Calculated properties

compound, case, functional, remark, ΔV_m (> 0 if the migration barrier rises under compression) [Å³], rate of change of the diffusion barrier with equibiaxial tensile strain in the (001) plane [meV/%], "min. dE_m/dε over orientations (uniaxial stress ∥ [100], tensile ε > 0) [meV/%]", "(∂E_m/∂ε)_max over orientations, uniaxial stress along [100], tension positive [meV/%]"
4H-carborundum, "Cu diffusing interstitially, path: the lowest for long-range travel, charge +1", hybrid DFT (HSE06), a rival form or path lies close; not checked against measurements, 1.9, -17, -52, 16